Simulation summary

When glassy SiN:H (41 at.% Si, 21 at.% N and 38 at.% H, 2.170 g/cm3) is calculated with r2SCAN+rVV10 (remark: a learned potential made the glass; this method failed its lab check; its conductivities tend to be low), the AF thermal conductivity at 100 K is 0.325 W/(m K), the AF thermal conductivity at 150 K is 0.447 W/(m K), the AF thermal conductivity at 200 K is 0.531 W/(m K), the AF thermal conductivity at 250 K is 0.593 W/(m K), the AF thermal conductivity at 400 K is 0.701 W/(m K) and the AF thermal conductivity at 500 K is 0.738 W/(m K).

We ran r2SCAN+rVV10 on glassy In₂₃.₇Zn₁₅.₁Al₄.₃O₅₇ (remark: a learned potential made the glass) and found that its constant-volume specific heat (harmonic approximation, 500 K) is 0.479 J/(g K) and its constant-volume specific heat (harmonic approximation, 600 K) is 0.493 J/(g K).

We ran r2SCAN+rVV10 on glassy SiCN:H (43 at.% Si, 9 at.% C, 27 at.% N and 21 at.% H, 2.401 g/cm3) (remark: a learned potential made the glass) and found that its constant-volume specific heat (harmonic approximation, 500 K) is 1.07 J/(g K) and its constant-volume specific heat (harmonic approximation, 600 K) is 1.15 J/(g K).

We ran r2SCAN+rVV10 on amorphous C90Si10 at 2.062 g/cm³ (remark: a learned potential made the glass) and found that its calculated pressure is -1.2 GPa.